Simulation summary

LiNa5S3 [Imm2, no. 44] / DFT-PBEsol / volumetric mass density: 1.851 g/cc / average nearest-neighbour interatomic distance: 2.689 Å / lattice parameter a: 4.541 Å / cell parameter along the b axis: 13.48 Å / cell length c: 6.390 Å / Li–neighbour distance averaged over the 4 closest atoms: 2.682 Å
B2 CoAl [Pm-3m] / DFT-PBEsol / volumetric mass density: 6.346 g/cc / average nearest-neighbour interatomic distance: 2.444 Å / lattice parameter a: 2.822 Å / average Co-site bond length (12 nearest neighbors): 2.570 Å; vs experiment: density = 6.14 g/cm³ (B2, from lattice parameters), a = 2.857 Å (CsCl type)
SiSe2 [I-42d, no. 122] / DFT-PBEsol / volumetric mass density: 4.053 g/cc / average nearest-neighbour interatomic distance: 2.292 Å / lattice parameter a: 5.800 Å / cell length c: 9.061 Å / average Se-site bond length (2 nearest neighbors): 2.292 Å; vs experiment: SiSe2 (Ibam): density = 3.65 g/cm³
CaPbSe2 [P4/mmm] / DFT-PBEsol / volumetric mass density: 6.216 g/cc / average nearest-neighbour interatomic distance: 3.000 Å / Ca–neighbour distance averaged over the 6 closest atoms: 3.002 Å / Pb–neighbour distance averaged over the 6 closest atoms: 3.002 Å
Ti2Ag [I4/mmm] / DFT-PBEsol / volumetric mass density: 6.789 g/cc / average nearest-neighbour interatomic distance: 2.808 Å / lattice parameter a: 2.896 Å / cell length c: 11.88 Å / average Ti-site bond length (12 nearest neighbors): 2.851 Å; vs experiment: a = 2.95 Å (MoSi2 type (C11b))
SnAg3 [Pm-3m, no. 221] / DFT-PBEsol / volumetric mass density: 10.08 g/cc / average nearest-neighbour interatomic distance: 2.953 Å / lattice parameter a: 4.177 Å / average Sn-site bond length (12 nearest neighbors): 2.953 Å; vs experiment: SnAg3 (Pmmn): density = 9.83 g/cm³ (aged filings)
VTi2CN2 [I4mm, no. 107] / DFT-PBEsol / volumetric mass density: 5.628 g/cc / average nearest-neighbour interatomic distance: 2.060 Å / lattice parameter a: 2.958 Å / cell length c: 12.59 Å / average V-site bond length (6 nearest neighbors): 2.087 Å
ordered Ti0.25Zr0.75N [I4/mmm, no. 139] / DFT-PBEsol / volumetric mass density: 6.965 g/cc / average nearest-neighbour interatomic distance: 2.220 Å / lattice parameter a: 4.486 Å / cell length c: 8.945 Å / average Ti-site bond length (6 nearest neighbors): 2.225 Å
ordered Ti0.5Zr0.5Ni [Fm-3m, no. 225] / DFT-PBEsol / volumetric mass density: 7.321 g/cc / average nearest-neighbour interatomic distance: 2.663 Å / lattice parameter a: 6.151 Å / average Zr-site bond length (8 nearest neighbors): 2.663 Å
Ag2In3 [P-3m1] / DFT-PBEsol / volumetric mass density: 8.358 g/cc / average nearest-neighbour interatomic distance: 2.857 Å / lattice parameter a: 4.671 Å / cell length c: 5.891 Å / average Ag-site bond length (11 nearest neighbors): 3.014 Å
Ga [Cmce], -0.5% uniaxial strain along [100] / DFT-PBEsol / volumetric mass density: 6.075 g/cc / average nearest-neighbour interatomic distance: 2.479 Å / min. Ga–1NN distance: 2.479 Å / longest Ga–neighbour distance in the first coordination sphere: 2.770 Å / mean ε_trans: 0.169 %; vs experiment: unstrained Ga (orthorhombic, Cmce): density = 5.903 g/cm³ (298 K)
PtCd [P-6m2, no. 187] / DFT-PBEsol / volumetric mass density: 15.22 g/cc / average nearest-neighbour interatomic distance: 2.837 Å / lattice parameter a: 2.911 Å / cell length c: 4.572 Å / average Cd-site bond length (12 nearest neighbors): 2.874 Å
white tin (Sn) / DFT-r2SCAN / volumetric mass density: 7.143 g/cc / average nearest-neighbour interatomic distance: 3.041 Å / lattice parameter a: 5.867 Å / cell length c: 3.207 Å / shortest distance between tin and a neighbouring atom: 3.041 Å; vs experiment: density = 7.3 g/cm³ (A5, 298 K), a = 5.831, c = 3.176 Å (white)
delafossite ScCuO2 [R-3m, no. 166] / DFT-PBEsol / volumetric mass density: 4.651 g/cc / average nearest-neighbour interatomic distance: 1.889 Å / lattice parameter a: 3.201 Å / cell length c: 16.96 Å / average Sc-site bond length (6 nearest neighbors): 2.106 Å; vs experiment: a = 3.22, c = 17.099 Å (delafossite)
ZnTe / DFT-PBEsol / volumetric mass density: 5.767 g/cc / average nearest-neighbour interatomic distance: 2.623 Å / lattice parameter a: 6.057 Å / average Zn-site bond length (4 nearest neighbors): 2.623 Å; vs experiment: density = 5.64 g/cm³ (zincblende), a = 6.102 Å (sphalerite, 298 K)
Al2BSb3 [I-4m2, no. 119] / DFT-PBEsol / volumetric mass density: 4.736 g/cc / average nearest-neighbour interatomic distance: 2.500 Å / lattice parameter a: 4.097 Å / cell length c: 17.97 Å / average Sb-site bond length (4 nearest neighbors): 2.542 Å